First-principles data

A C atom (bonded to 3 H and C; one of 12 alike) of gaseous tetrakis(tert-butoxo)tin (Sn(OtBu)4) (isolated molecule) was studied in RPBE ΔSCF on r²SCAN+rVV10 geometries, where its core-level C 1s binding energy (from the vacuum level, calibrated to one measured line) equals 290.02 eV and its core-level C 1s binding-energy shift (relative to C bonded to 4 H in gaseous CH4) equals -0.82 eV.